At the HSE06 level, Hg2CdZnS4 (space group I-42m) shows a calculated band gap of 1.37 eV.
At the r2SCAN level, AgZn6Ga2 (space group Immm) shows a permittivity at 633 nm (ε1) of -13 and a permittivity at 633 nm (ε2) of 41.